ωB97M-V//r²SCAN+rVV10 gives the ligand transfer F* + B(CH3)3 → CH3* + BF(CH3)2, which hands CH3 to a top Al atom (originally bonded to 2 O and 2 F) on amorphous-phase Al2O3, θ(F) = 7.2 nm⁻² (1.11 nm² cell) (remark: r2SCAN+rVV10 missed its lab check on barriers; a more strongly bound state lies off this path; one patch of a glass that a learned potential made; the surface is metastable, as it has a lower form) an overall activation energy with desorption included, taken as the largest climb from any state to a later one of 0.71 eV.
BEEF-vdW on rescaled rev-vdW-DF2 geometries gives outward diffusion of O at the Mo/Si-terminated tetragonal MoSi2(110) surface (the most weakly bound atom of an adsorbed layer of 5.6 O atoms/nm² (3 per cell), with the others left on the surface, from its most stable site 2.15 to 4.3 Å deep to that up to 2.15 Å deep) (remark: not checked against measurements) a ZPE-uncorrected overall barrier of 0.79 eV.
r²SCAN+rVV10 gives the etch step *Ir + *OH + HBr(g) → *Ir-Br + H2O(g) (HBr turning OH into H2O; once the site has reacted with 1 HBr) on Ir(111), with a quarter layer of O in fcc hollows (2×2) (1.02 nm² cell) (remark: not checked against measurements; a higher saddle may lie on the way; no saddle was found; the barrier from the intact adsorbed state is unknown; the reference surface relaxed to a lower form) an overall activation energy with desorption included, taken as the largest climb from any state to a later one of 0.68 eV.
r²SCAN+rVV10 predicts that the ligand transfer F* + SiHCl(CH3)2 → H* + SiFCl(CH3)2, which hands H to a top Ga atom (originally bonded to 5 F) on GaF3(01-12) slab at its fivefold-coordinated site (2.01 nm² cell) (remark: this method missed its lab check on barriers; a lower path may exist; a more strongly bound state lies off this path) has an overall activation energy with desorption included, taken as the largest climb from any state to a later one of 1.10 eV.
r²SCAN+rVV10 gives the reaction O-H* + O-Hf(OtBu)3* → (O)2Hf(OtBu)2* + tBuOH (later ligand exchange; following O-H* + Hf(OtBu)4 → O-Hf(OtBu)3* + tBuOH; the grafted Hf is bonded to two O of the surface) on hydroxylated monoclinic HfO2(-111), with 2.3 terminal OH and 2.3 bridging OH per nm² (1.31 nm² cell) (remark: this method missed its lab check on barriers; a higher saddle may lie on the way; a lower path may exist; may be largely strain; other bonds change too; the saddle may be that of another motion) an overall reaction barrier, maximum energy rise from any state to a subsequent state, including product desorption of 2.16 eV.
r²SCAN+rVV10 gives the etch step *RuOCl2 + *Cl → RuOCl3(g) (the Ru is an adatom, and takes Cl from the terrace) on Ru(10-10) whose terrace holds 1.1 Cl atoms per nm² (0.92 nm² cell) (remark: not checked against measurements; r2SCAN+rVV10's magnetism here may be an artefact; the open-shell product is less sure) an overall activation energy with desorption included, taken as the largest climb from any state to a later one of 8.27 eV.
rev-vdW-DF2//r²SCAN+rVV10 gives the ligand transfer F* + BF2Cl → Cl* + BF3, which hands Cl to a top Li atom (originally bonded to 5 F) on (100)-oriented LiF surface (1.18 nm² cell) (remark: r2SCAN+rVV10 missed its lab check on barriers; a lower path may exist; the product has a lower form; the saddle may be that of another motion) an overall activation energy with desorption included, taken as the largest climb from any state to a later one of 1.99 eV.
rev-vdW-DF2//r²SCAN+rVV10 gives the etch step (*O)3SiCl + HCl(g) + H2O(g) → (*O)2SiCl2 + *OH + H2O(g) (HCl breaking the Si-O back bond, with H2O as the proton's relay) on low-cristobalite SiO2(101) surface with 4.9 Cl per 100 Å² (1.63 nm² cell) (remark: r2SCAN+rVV10 missed its lab check on barriers; a better way to the gas may need less) an effective barrier (largest energy rise from an earlier to a later state along the pathway, including desorption) of 1.86 eV.
BEEF-vdW on rescaled rev-vdW-DF2 geometries predicts that subsurface O migration toward the (111) surface of Pd (the most weakly bound atom of an adsorbed layer of 5.0 O atoms/nm² (3 per cell), with the others left on the surface, from its most stable site 2.15 to 4.3 Å deep to that up to 2.15 Å deep) (remark: not checked against measurements) has a ZPE-uncorrected overall barrier of 0.85 eV.
r²SCAN+rVV10 on rescaled rev-vdW-DF2 geometries gives inward diffusion of H at the Si-terminated PtSi(011) surface (axes b < a < c, the most weakly bound atom of an adsorbed layer of 10.1 H atoms/nm² (8 per cell), with the others left on the surface, from its most stable site up to 2.37 Å deep to that 2.37 to 4.73 Å deep) (remark: not checked against measurements) a ZPE-uncorrected overall barrier of 0.44 eV.
RPBE//r²SCAN+rVV10 predicts that the ligand transfer F* + Ga(CH3)3 → CH3* + GaF(CH3)2, which hands CH3 to a top In atom (originally bonded to 6 F) on InF3(01-12) (1.17 nm² cell) (remark: r2SCAN+rVV10 missed its lab check on barriers; a higher saddle may lie on the way; a ligand has nearly transferred in the adsorbed state; a more strongly bound state lies off this path; the barrier may be largely the molecule's release from another site; the saddle may be that of another motion) has an overall activation energy with desorption included, taken as the largest climb from any state to a later one of 0.71 eV.
r²SCAN+rVV10 gives the etch step *PH2 + *PH → *P + PH3(g) (PH3 forming from PH2 and a neighbouring PH; once the site has reacted with 3 HBr) on bare GaP(110) (1.25 nm² cell) (remark: not checked against measurements; a better way to the gas may need less; the initial surface may have a lower form) an effective barrier (largest energy rise from an earlier to a later state along the pathway, including desorption) of 2.20 eV.